Crystal & Symmetry & System & Method & Result \\
\hline
RhSbS & Pmn2_1 & -1.5% [100] uniaxial strain & MACE-MPA-0 (machine-learned potential) & total energy per atom referenced to zero strain 1.453 meV atom⁻¹; uniaxial tensile stress (negative in compression) -1.545 GPa \\
D023 InPd3 & - & (001)-plane biaxial strain: -1% & PET-OMat-S (machine-learned potential) & total energy per atom referenced to zero strain 1.190 meV atom⁻¹; half-trace of the in-plane stress tensor (compression negative) -1.149 GPa \\
CuAuBr6 & R-3 & (0001)-plane biaxial strain: -3% & DFT (r2SCAN) & total energy per atom referenced to zero strain 4.296 meV atom⁻¹; half-trace of the in-plane stress tensor (compression negative) -0.861 GPa \\
In2AlN2P & P3m1 & [11-20]–[1-100] shear strain: +3.38% & SevenNet-l3i5 (machine-learned potential) & total energy per atom referenced to zero strain 1.990 meV atom⁻¹; shear stress τ 1.140 GPa \\
PdCo4Fe3 & Pm & (001)-plane biaxial strain: +1.5% & PET-OMat-S (machine-learned potential) & total energy per atom referenced to zero strain 2.000 meV atom⁻¹; half-trace of the in-plane stress tensor (compression negative) 1.784 GPa \\
ordered Sn0.5Si3.5Ge3C & R3m & (0001)-plane biaxial strain: +0.8% & DFT (PBEsol) & total energy per atom referenced to zero strain 1.435 meV atom⁻¹; half-trace of the in-plane stress tensor (compression negative) 1.529 GPa \\
InNi2Pd & P4/mmm & (001)-plane biaxial strain: +2% & CHGNet 0.3.0 (machine-learned potential) & total energy per atom referenced to zero strain 2.986 meV atom⁻¹; half-trace of the in-plane stress tensor (compression negative) 1.566 GPa \\
Ni9Pt2Co & P4/mmm & -1.6% [100] uniaxial strain & SevenNet-0 (machine-learned potential) & total energy per atom referenced to zero strain 0.882 meV atom⁻¹; uniaxial tensile stress (negative in compression) -1.453 GPa \\
Mo2WS2Te4 & P3m1 & +2% [11-20] uniaxial strain & rev-vdW-DF2 & total energy per atom referenced to zero strain 3.877 meV atom⁻¹; uniaxial tensile stress (negative in compression) 2.663 GPa \\
BaCu2O2 & I41/amd & +3% biaxial strain in the (110) plane, other dimensions held & DFT-LDA & total energy per atom referenced to zero strain 18.55 meV atom⁻¹; half-trace of the in-plane stress tensor (compression negative) 5.894 GPa \\
shcherbinaite (V2O5) & - & [010]–[001] shear strain: +0.75% & PET-OMAD-S (machine-learned potential) & total energy per atom referenced to zero strain 0.077 meV atom⁻¹; shear stress τ 0.227 GPa \\
TaZrK2O6 & Fm-3m & (001)-plane biaxial strain: +0.75% & SevenNet-l3i5 (machine-learned potential) & total energy per atom referenced to zero strain 1.689 meV atom⁻¹; half-trace of the in-plane stress tensor (compression negative) 2.514 GPa \\